In₃S₄ (space group #141), substitutional Ga on the In site (6-fold site), site fraction 1/12
functional: rev-vdW-DF2
density of states N(E) averaged over approximately E_F ± 0.4 eV: 0.303 states/eV per atom

Rh₃Cu (space group #139), neutral Rh-site vacancy (site 1 of 2), periodic cell with 32 atoms
functional: r2SCAN+SOC
density of states N(E) averaged over approximately E_F ± 0.4 eV: 1.244 states/eV per atom

La₄AgAl (space group #123)
functional: HSE06 hybrid DFT
density of states N(E) averaged over approximately E_F ± 0.4 eV: 0.957 states/eV per atom

ScCoC₂ (space group #129)
functional: r2SCAN meta-GGA
density of states N(E) averaged over approximately E_F ± 0.4 eV: 0.211 states/eV per atom